Simulation summary

* (11$\bar{2}$3)-oriented α-Al$_{2}$O$_{3}$ surface (R$\bar{3}$c): r2SCAN+U γ$_{surf}$ 2.16 J m⁻²; vs measured: Al2O3 (R-3c): mean surface energy 1 J/m² (from equilibrium with liquid nickel, sessile drop)
* (01$\bar{1}$3)-oriented trigonal RbAc$_{5}$P$_{4}$Te$_{2}$ surface (P$\bar{3}$m1): r²SCAN γ$_{surf}$ 0.56 J m⁻²